Simulation summary

Compound; Case; Method; Remark; Result
InGaZnO4 quenched into the amorphous state at 3 K ps⁻¹; Zn atom (bonded to 4 O at 1.88 to 2.00 Å), defect-free quenched configuration #8; r²SCAN with semicore states; "such values missed their lab check; a learned potential made the glass"; ⁶⁷Zn quadrupole coupling C_Q (eQV_zz/h) -18.3 MHz
amorphous Ga-Zn-O with Ga:Zn = 1:5; "Zn atom (bonded to 4 O; 3.88 Å from the defect) at interstitial H (charge -1; as H on metal; nearest metals Zn at 1.6 Å, Zn at 2.7 Å, Zn at 2.8 Å, Zn at 3.0 Å and Zn at 3.2 Å)"; LAK on r²SCAN geometries; "such values missed their lab check; a learned potential made the glass; usually not the lowest form at this charge; includes a lasting rearrangement of the glass"; ⁶⁷Zn quadrupole coupling C_Q (eQV_zz/h) 15.7 MHz
a-InGaZnO (In:Ga:Zn = 2:2:1); "Zn atom (bonded to 4 O; 2.59 Å from the defect) at interstitial H (charge -1; as a hydroxyl; nearest metals Zn at 2.6 Å, In at 2.7 Å, In at 2.8 Å, In at 3.0 Å and Ga at 3.2 Å)"; LAK on r²SCAN geometries; "such values missed their lab check; a learned potential made the glass; metals trap two of the electrons, and in HSE06 such forms are almost never as stable as charge +1; includes a lasting rearrangement of the glass"; ⁶⁷Zn quadrupole coupling C_Q (eQV_zz/h) -27.6 MHz
a-InGaZnO (In:Ga:Zn = 4:1:1); Zn atom (bonded to 4 O at 1.96 to 2.10 Å), defect-free quenched configuration #2; r²SCAN with semicore states; "such values missed their lab check; a learned potential made the glass"; ⁶⁷Zn quadrupole coupling C_Q (eQV_zz/h) 49.4 MHz
amorphous In-Zn-O with In:Zn = 1:3; Zn atom (bonded to 4 O at 1.95 to 2.06 Å), defect-free quenched configuration #2; LAK on r²SCAN geometries; "such values missed their lab check; a learned potential made the glass"; ⁶⁷Zn quadrupole coupling C_Q (eQV_zz/h) 23.0 MHz
a-InGaZnO (In:Ga:Zn = 1:1:4); Zn atom (bonded to 4 O at 1.95 to 2.05 Å), defect-free quenched configuration #1; HSE06 on r²SCAN geometries; "such values missed their lab check; a learned potential made the glass"; ⁶⁷Zn quadrupole coupling C_Q (eQV_zz/h) 19.0 MHz
a-InGaZnO (In:Ga:Zn = 1:1:2); "Zn atom (bonded to 4 O; to 5 O without the defect; 2.18 Å from the defect) at an O vacancy holding one H (charge -1; as H on metal; the missing O was bonded to 1 In, 1 Ga and 2 Zn; nearest metals In at 1.7 Å, In at 2.1 Å, Zn at 2.2 Å, Ga at 2.7 Å and Zn at 3.2 Å)"; DFT-r2SCAN; "such values missed their lab check; a learned potential made the glass; metals trap two of the electrons, and in HSE06 such forms are almost never as stable as charge +1; includes a lasting rearrangement of the glass"; "⁶⁷Zn quadrupole coupling C_Q (eQV_zz/h) 42.6 MHz; electric-field-gradient (EFG) asymmetry η 0.15"
amorphous In-Ga-Zn oxide (In:Ga:Zn = 1:3:6); "Zn atom (bonded to 4 O; 2.92 Å from the defect) at interstitial H (charge +1; as a hydroxyl; nearest metals Zn at 2.5 Å, Zn at 2.7 Å, In at 2.7 Å, Zn at 2.7 Å and Ga at 2.8 Å)"; HSE06 on r²SCAN geometries; "such values missed their lab check; a learned potential made the glass; includes a lasting rearrangement of the glass"; ⁶⁷Zn quadrupole coupling C_Q (eQV_zz/h) 21.8 MHz
a-InGaZnO (In:Ga:Zn = 2:1:2); "Zn atom (bonded to 4 O; 2.67 Å from the defect) at an O vacancy holding two H (charge +2; as one H on metal and a hydroxyl; the missing O was bonded to 1 In, 1 Ga and 2 Zn; nearest metals Zn at 1.8 Å, Zn at 2.0 Å, Ga at 2.2 Å, In at 2.9 Å and Zn at 3.3 Å)"; LAK on r²SCAN geometries; "such values missed their lab check; a learned potential made the glass"; ⁶⁷Zn quadrupole coupling C_Q (eQV_zz/h) -22.4 MHz
amorphous In-Ga-Zn oxide (In:Ga:Zn = 1:3:2); Zn atom (bonded to 4 O at 1.89 to 2.07 Å), defect-free, quenched sample 7; r²SCAN with semicore states; "such values missed their lab check; a learned potential made the glass"; ⁶⁷Zn quadrupole coupling C_Q (eQV_zz/h) -19.2 MHz
a-InGaZnO (In:Ga:Zn = 5:1:6); Zn atom (bonded to 4 O at 1.94 to 2.03 Å), defect-free quenched configuration #1; r²SCAN with semicore states; "such values missed their lab check; a learned potential made the glass"; ⁶⁷Zn quadrupole coupling C_Q (eQV_zz/h) -14.0 MHz
a-InGaZnO (In:Ga:Zn = 4:2:3); "Zn atom (bonded to 4 O; 3.69 Å from the defect) at an O vacancy holding one H (charge +1; as H on metal; the missing O was bonded to 1 In, 1 Ga and 2 Zn; nearest metals Zn at 1.8 Å, Zn at 2.1 Å, In at 2.5 Å, Ga at 2.9 Å and Zn at 3.4 Å)"; HSE06 on r²SCAN geometries; "such values missed their lab check; a learned potential made the glass"; ⁶⁷Zn quadrupole coupling C_Q (eQV_zz/h) 25.5 MHz
amorphous In-Ga-Zn oxide (In:Ga:Zn = 5:1:3); "Zn atom (bonded to 4 O; 2.89 Å from the defect) at interstitial H (charge -1; as a hydroxyl; nearest metals Zn at 2.4 Å, In at 2.6 Å, Zn at 2.6 Å, In at 2.7 Å and Zn at 2.9 Å)"; HSE06 on r²SCAN geometries; "such values missed their lab check; a learned potential made the glass; it may ionize in a larger cell; metals trap two of the electrons, and in HSE06 such forms are almost never as stable as charge +1; includes a lasting rearrangement of the glass"; ⁶⁷Zn quadrupole coupling C_Q (eQV_zz/h) -17.5 MHz
amorphous Ga-Zn-O with Ga:Zn = 1:1; "Zn atom (bonded to 4 O; 3.19 Å from the defect) at interstitial H (charge +1; as a hydroxyl; nearest metals Zn at 2.4 Å, Zn at 2.4 Å, Zn at 2.5 Å, Ga at 2.6 Å and Ga at 2.7 Å)"; DFT-r2SCAN; "such values missed their lab check; a learned potential made the glass; includes a lasting rearrangement of the glass"; "⁶⁷Zn quadrupole coupling C_Q (eQV_zz/h) 25.2 MHz; electric-field-gradient (EFG) asymmetry η 0.30"
a-InGaZnO (In:Ga:Zn = 2:1:3); "Zn atom (bonded to 4 O; 3.63 Å from the defect) at an O vacancy (charge 0; the missing O was bonded to 2 In, 1 Ga and 1 Zn; nearest metals In at 1.9 Å, In at 2.2 Å, Ga at 2.4 Å, Zn at 3.0 Å and Zn at 3.4 Å)"; LAK on r²SCAN geometries; "such values missed their lab check; a learned potential made the glass; includes a lasting rearrangement of the glass; the sign means little, as η is near 1"; ⁶⁷Zn quadrupole coupling C_Q (eQV_zz/h) 13.1 MHz